Computed values

Task: estimate the BEEF-vdW result for a (001) slab of HfFeGe (space group I4/mmm, #139) (19.7 Å film).
Answer: total magnetic moment per atom 0.7 μB/atom

Q: What does PET-OMAD-S (machine-learned potential) give for the (101) surface of tetragonal scheelite BiVO4 (space group I41/a) (14.0 Å film)?
A: The E_surf is 0.5 J/m^2.

Q: What does EAM (force field) give for Co2Ni3Pt5Cu6 (space group P1, #1)?
A: The volume is 12 A^3/atom.

Task: estimate the BEEF-vdW result for a (11-20) surface slab of Ir2CoAl (about 8 Å thick).
Answer: total magnetic moment per atom 0.4 μB/atom

Q: What does PBEsol give for S substituting for N in Mn7PdN2 (space group P4/mmm) (1 in 8) (remark: doubtful)?
A: The D(E) averaged from about 0.4 eV below to about 0.4 eV above EF is 0.935 states/eV per atom, the spin polarisation near the Fermi level is -19.22 %, the net spin magnetic moment per cell is 25.81 μB and the highest spin magnetic moment among all atomic sites is 2.977 μB.

Q: What does r2SCAN give for a (100) slab of CuSn4 (space group P4/nbm, #125) (12.6 Å film) (remark: doubtful: the cells may differ in a second way, such as a distortion that only some of them made, so their differences needn't come from the stated change)?
A: The D(E) averaged from about 0.2 eV below to about 0.2 eV above EF is 0.399 states/eV per atom.

Q: What does r2SCAN give for a (010) slab of TaCo6Al5 (space group Cmmm, #65) (6.1 Å film)?
A: The D(E) averaged from about 0.2 eV below to about 0.2 eV above EF is 0.383 states/eV per atom, the spin polarisation near the Fermi level is 12.27 % and the highest spin magnetic moment among all atomic sites is 1.144 μB.

Q: What does SCAN+rVV10 give for a (110) slab of W3Cr (space group Fm-3m, #225) (4.4 Å film)?
A: The work function Φ is 4.7 eV.